r2SCAN predicts that Cs2 Ga1 Te4 Tl1 (I-42m, No. 121) has a density ρ of 5.47 g/cm3, a decomposition energy (negative if stable) of 31 meV per atom and a cohesive energy of 2.70 eV/atom.
PBE gives C2 V1 W1 (R3m, No. 160) a density ρ of 11.01 g/cm3, a decomposition energy (negative if stable) of 50 meV per atom, a cohesive energy of 7.66 eV/atom and a DOS(EF) of 0.41 per eV per atom.
r2SCAN gives Al1 Mn4 Zn3 (Im-3m, No. 229) a density ρ of 6.42 g/cm3, a cohesive energy of 2.74 eV/atom and a DOS(EF) of 0.515 per eV per atom.
r2SCAN+U gives Br2 Cl4 Mn1 Tc1 (C2, No. 5) a density ρ of 3.46 g/cm3.
r2SCAN+rVV10 gives PtRhTe3 (R-3m) a density ρ of 9.60 g/cm3, a decomposition energy (negative if stable) of 29 meV per atom, a cohesive energy of 4.30 eV/atom and a DOS(EF) of 0.51 per eV per atom.
r2SCAN gives Au2 Ba1 F8 (P-1, No. 2) a density ρ of 5.81 g/cm3 and a cohesive energy of 3.51 eV/atom.
r2SCAN predicts that ordered Ba0.5Sr0.5F2 (P-6, No. 174) has a density ρ of 5.12 g/cm3 and a cohesive energy of 5.38 eV/atom.
r2SCAN predicts that LiMnS2 (C2/m) has a density ρ of 3.19 g/cm3 and a cohesive energy of 3.84 eV/atom.
r2SCAN+U gives Ruddlesden-Popper Sr3Cr2O7 a density ρ of 5.41 g/cm3 and a decomposition energy (negative if stable) of 14 meV per atom.
r2SCAN+U predicts that Mn1 Na1 O2 (I-42d, No. 122) has a density ρ of 3.79 g/cm3 and a decomposition energy (negative if stable) of 212 meV per atom. As measured, Mn1 Na1 O2 (β, Pmmn) has a density of 4.2 g/cm³.
r2SCAN gives Li3 Ni2 O5 (C2/m, No. 12) a density ρ of 4.49 g/cm3, a decomposition energy (negative if stable) of 12 meV per atom and a cohesive energy of 4.44 eV/atom.
PBE gives half-Heusler HfPdSn (F-43m, No. 216) a density ρ of 10.39 g/cm3, a decomposition energy (negative if stable) of -127 meV per atom and a cohesive energy of 5.13 eV/atom.